Simulation summary

| Compound | Space group | System | Theory | Remark | ΔE_sub [eV] |
|---|---|---|---|---|---|
| Cd5S2SeTe2 | Cm | P substituting for S (site 2 of 2), 1 in 6 | LDA | doubtful: it includes the strain energy of another functional's geometry | 1.75 |
| α-hexacelsian (barium aluminum silicate) | - | Ge(Si) defect, 1 in 6 | SevenNet-l3i5+D3(BJ) (machine-learned potential) | - | 3.67 |